According to PBEsol, ordered Cd0.6Zn0.4S0.6Se0.4 [R3m, rhombohedral] (remark: doubtful) has a mean electronic relative permittivity of 6.895, a mean lattice thermal conductivity at 300 K of 8.830 W/(m K), a lattice thermal conductivity across the c axis at 300 K of 9.526 W/(m K), a lattice thermal conductivity along the c axis at 300 K of 7.438 W/(m K), a mean lattice thermal conductivity at 300 K with a single isotope of each element of 9.136 W/(m K) and a long-wavelength refractive index (mean over directions) of 2.626.
According to PBEsol, Rb2Na2TiTe4 [C222, orthorhombic] (remark: doubtful) has a mean electronic relative permittivity of 4.754 and a long-wavelength refractive index (mean over directions) of 2.180.
At the PBEsol level, half-Heusler ZrRhBi ((001) plane strained biaxially by +1%) (remark: doubtful) shows a mean electronic relative permittivity of 19.12 and a long-wavelength refractive index (mean over directions) of 4.372.
At the PBEsol level, ordered K2Se0.5Te0.5 [R-3m, rhombohedral] shows a mean electronic relative permittivity of 3.468, a long-wavelength refractive index (mean over directions) of 1.862 and a birefringence (extraordinary less ordinary index) of 0.000.
At the SOGGA level, MgGaAlSeS2Te [P1, triclinic] ((001) plane strained biaxially by +0.8%) shows a mean electronic relative permittivity of 6.056 and a long-wavelength refractive index (mean over directions) of 2.461.
According to r2SCAN+D3(BJ)-ATM, Fr2Na3Cl5 [C2/m] has a mean electronic relative permittivity of 2.464 and a long-wavelength refractive index (mean over directions) of 1.570.
According to r2SCAN, Mg4BiSbAs2O12 [Amm2] has a mean electronic relative permittivity of 3.382 and a long-wavelength refractive index (mean over directions) of 1.839.
According to PBEsol, NaTlIn2Cl4 [P2/m] has a mean electronic relative permittivity of 4.794 and a long-wavelength refractive index (mean over directions) of 2.190.
According to PBEsol, LiAgGa2Se4 [I-42m, tetragonal] (remark: doubtful) has a mean electronic relative permittivity of 7.691 and a long-wavelength refractive index (mean over directions) of 2.773.
According to r2SCAN, GaAl2BP4 [R3m] (+2.4% biaxial strain in the (0001) plane) (remark: doubtful) has a mean electronic relative permittivity of 8.829 and a long-wavelength refractive index (mean over directions) of 2.971.
At the PBEsol level, Cs3Tl2InO6 [C2/m, monoclinic] shows a mean electronic relative permittivity of 5.358 and a long-wavelength refractive index (mean over directions) of 2.315.
According to PBEsol, Ca2SnTe3 [Immm, orthorhombic] (remark: doubtful) has a mean electronic relative permittivity of 13.11 and a long-wavelength refractive index (mean over directions) of 3.621.
At the PBEsol level, InBAl6N8 [P3m1, trigonal] (remark: doubtful) shows a mean electronic relative permittivity of 5.131 and a long-wavelength refractive index (mean over directions) of 2.265.
At the PBEsol level, MgZn2SeTe2 [Imm2, orthorhombic] shows a mean electronic relative permittivity of 7.315 and a long-wavelength refractive index (mean over directions) of 2.705.
At the r2SCAN level, Cs3KAg2P2 [Pm] (remark: doubtful) shows a mean electronic relative permittivity of 6.018 and a long-wavelength refractive index (mean over directions) of 2.453.
According to PBEsol, MgLaAuP2 [P3m1, trigonal] (remark: doubtful) has a mean electronic relative permittivity of 16.51 and a long-wavelength refractive index (mean over directions) of 4.064.
According to PBEsol, Rb4AuI2Cl [P2/m] has a mean electronic relative permittivity of 2.996 and a long-wavelength refractive index (mean over directions) of 1.731.
At the r2SCAN+D4 level, LiSb3O4Cl2 [Amm2, orthorhombic] shows a mean electronic relative permittivity of 5.144 and a long-wavelength refractive index (mean over directions) of 2.268.
At the LDA level, ordered LiGe0.5Si0.5S2 [Fmm2, orthorhombic] shows a mean electronic relative permittivity of 6.806, a long-wavelength refractive index (mean over directions) of 2.609 and a lowest optical phonon at the zone centre (negative if imaginary) of 43.94 cm⁻¹.
According to PBEsol, Mg2Cd2S3Se [Cm] has a mean electronic relative permittivity of 5.230 and a long-wavelength refractive index (mean over directions) of 2.287.
At the PBEsol level, ZnSiPSb [Cc, monoclinic] ((001) plane strained biaxially by +1.5%) (remark: doubtful) shows a mean electronic relative permittivity of 14.48 and a long-wavelength refractive index (mean over directions) of 3.805.
At the LDA level, CaGaAsO [P6_3mc, hexagonal] shows a mean electronic relative permittivity of 8.665, a long-wavelength refractive index (mean over directions) of 2.944 and a birefringence (extraordinary less ordinary index) of -0.844.
At the PBEsol level, PbCd3SeS3 [Cm, monoclinic] shows a mean electronic relative permittivity of 6.948 and a long-wavelength refractive index (mean over directions) of 2.636.
According to PBEsol, ordered Cd0.5Zn0.5S0.5Se0.5 [P3m1, trigonal] (remark: doubtful) has a mean electronic relative permittivity of 6.886 and a long-wavelength refractive index (mean over directions) of 2.624.